DFT results

At the LDA level, GaSr3O [Pm-3m] shows a density of states within about 0.2 eV of the Fermi energy of 1.019 states/eV per atom, a VRH shear modulus G of 23.75 GPa, an aggregate Young's modulus Y (VRH) of 61.23 GPa, an elastic stiffness c11 of 69.10 GPa, an elastic stiffness c12 of 38.07 GPa and an elastic stiffness c44 of 31.60 GPa. According to PBEsol, indium monophosphide [I4/m] (at a pressure of 2 GPa) (remark: doubtful) has a density of states within about 0.2 eV of the Fermi energy of 0.385 states/eV per atom. According to PBEsol, NiPtCo2 [I4/mmm] has a density of states within about 0.2 eV of the Fermi energy of 1.089 states/eV per atom, an average band velocity magnitude at E_F of 3.080 10⁵ m/s, a spin polarisation of the electronic states near the Fermi level of -68.19 %, a VRH shear modulus G of 114.6 GPa, an aggregate Young's modulus Y (VRH) of 297.1 GPa and an elastic stiffness c11 of 340.0 GPa. According to rVV10, RuCo2VTa2 [C2/m] has a density of states within about 0.2 eV of the Fermi energy of 1.064 states/eV per atom. According to HSE06, Pb2HgBeAs4 [I-42m] (keeping the BeHgSn2As4 lattice) has a density of states within about 0.2 eV of the Fermi energy of 0.045 states/eV per atom. At the r2SCAN+rVV10+SOC level, strontium triarsenide [C2/m] (keeping the BaAs3 lattice) shows a density of states within about 0.2 eV of the Fermi energy of 0.048 states/eV per atom. At the HISS level, PtAl3 [P21/m] (remark: doubtful: the k-mesh, or the interpolation on it, may be too coarse) shows a density of states within about 0.2 eV of the Fermi energy of 0.234 states/eV per atom. According to MS-B86bl, Pt3Nb [I4/mmm] has a density of states within about 0.2 eV of the Fermi energy of 0.490 states/eV per atom and an average band velocity magnitude at E_F of 4.810 10⁵ m/s. According to HSE12s, SnHf2Mg [P4/mmm] has a density of states within about 0.2 eV of the Fermi energy of 0.627 states/eV per atom and an average band velocity magnitude at E_F of 5.114 10⁵ m/s. According to rMS-RPBEl, GaCuRhTi [F-43m] has a density of states within about 0.2 eV of the Fermi energy of 0.745 states/eV per atom and an average band velocity magnitude at E_F of 3.117 10⁵ m/s. At the mBEEF level, RhRuMnHf [F-43m] shows a density of states within about 0.2 eV of the Fermi energy of 0.710 states/eV per atom, an average band velocity magnitude at E_F of 3.217 10⁵ m/s, a spin polarisation of the electronic states near the Fermi level of 66.53 % and a largest atomic spin magnetic moment of 3.987 μB. At the WC level, Co3IrHf2 [R-3m] shows a density of states within about 0.2 eV of the Fermi energy of 1.135 states/eV per atom, a spin polarisation of the electronic states near the Fermi level of -30.22 % and a largest atomic spin magnetic moment of 1.012 μB. At the PBEsol level, Ba3La [Pm-3m] (remark: doubtful) shows a density of states within about 0.2 eV of the Fermi energy of 1.678 states/eV per atom. According to AM05, ZrNbTi2N4 [Pmm2] has a density of states within about 0.2 eV of the Fermi energy of 0.447 states/eV per atom. At the HSEsol level, MoReB2 [Amm2] shows a density of states within about 0.2 eV of the Fermi energy of 0.344 states/eV per atom and an average band velocity magnitude at E_F of 7.638 10⁵ m/s. According to PBEsol, Mn2Ge [P63/mmc] (+1.5% [0001]/[11-20] shear strain) has a density of states within about 0.2 eV of the Fermi energy of 0.936 states/eV per atom, a spin polarisation of the electronic states near the Fermi level of -19.74 %, a largest atomic spin magnetic moment of 2.164 μB, a strain energy of 0.243 meV/atom and a stress in shear of 0.461 GPa.